First-principles data

compound & case & functional & remark & result \\
\hline
amorphous InGaZnO4 & In atom (with a share of the trapped electrons; neighbours O at 2.14, 2.20, 2.30 and 2.36 Å; nearest metal In at 2.93 Å; 2.85 Å from the defect) at interstitial H (charge -1; as a hydroxyl; nearest metals Ga at 2.5 Å, In at 2.7 Å, In at 2.9 Å, In at 2.9 Å and Zn at 3.0 Å) & LAK on r2SCAN geometries & such values missed their lab check, which had only other elements; a learned potential made the glass; it may ionize in a larger cell; metals trap two of the electrons, and in HSE06 such forms are almost never as stable as charge +1; includes a lasting rearrangement of the glass & C_Q (e²qQ/h) of ¹¹⁵In 159 MHz; electric-field-gradient (EFG) asymmetry η 0.68 \\
gaseous Cu(hfac) & name: (hexafluoroacetylacetonato)copper & binary-encounter-Bethe (BEB) theory on Hartree-Fock orbitals with an ωB97M-V threshold & not checked against measurements; its ionization threshold is unsure; Hartree-Fock's electronic state may differ from DFT's & total electron ionization cross section at 70 eV 16.4 Å²; total electron ionization cross section at 100 eV 17.7 Å²; total electron ionization cross section at 200 eV 16.7 Å²; total electron ionization cross section at 500 eV 11.3 Å²; total electron ionization cross section at 1000 eV 7.33 Å² \\
gas-phase reaction W(CO)5(PH3) → W(CO)5 + PH3 & - & a collision-limit estimate on CCSD(T)//PBE0-D3(BJ) & not checked against measurements & log10 of an upper bound on the high-pressure rate constant in s⁻¹ at 200 °C 0.1; log10 of an upper bound on the high-pressure rate constant in s⁻¹ at 300 °C 3.3; log10 of an upper bound on the high-pressure rate constant in s⁻¹ at 400 °C 5.5 \\
gaseous GaMe(OEt) & name: ethoxo(methyl)gallium & ωB97X-D3(BJ) & - & Hirshfeld partial charge on gallium 0.37 e; net Hirshfeld charge on the Me ligand -0.11 e; Hirshfeld partial charge of the ethoxo group -0.26 e; Hirshfeld atomic spin population of gallium 0.70; Hirshfeld spin population of the methyl group 0.19; integrated Hirshfeld spin density on the ethoxo ligand 0.12 \\